When zircon-type ScVO4 (I41/amd) is calculated with r2SCAN+U, the magnetic moment per atom is 0.00 μB/atom.
When Mg12Zn3TcTe16 (I-43m) is calculated with r2SCANh (remark: the magnetic order is undecided), the magnetic moment per atom is 0.16 μB/atom.